Calculated properties

PBE0@PBE predicts that S substituting for Br in InOBr [Pmmn, orthorhombic] (12.5% S doping) (remark: doubtful) has a theoretical maximum bandgap in the neighbourhood of the Fermi energy of 2.369 eV.
GGA-PBEsol predicts that a freestanding sheet of HfSnS$_{4}$ (hafnium tin sulfide) has a lattice parameter a of 3.613 Å, a unit-cell edge length b of 6.343 Å, a mean distance to the closest neighbouring atom of 2.540 Å, a distance between the outermost atomic planes of 2.924 Å and an average bond length from S to its 3 closest atoms of 2.559 Å.